First-principles data

| Compound | Space group | System | Theory | Remark | max. atomic spin moment ms [Bohr magnetons] |
|---|---|---|---|---|---|
| C₁₂H₂₄MnN₆O₂S₄ | P2₁/c | at 2 GPa | Hartree-Fock | - | 4.561 |
| intermetallic URuGa₅ | P4/mmm | - | PBEsol+SOC | not the ground state; doubtful | 0.853 |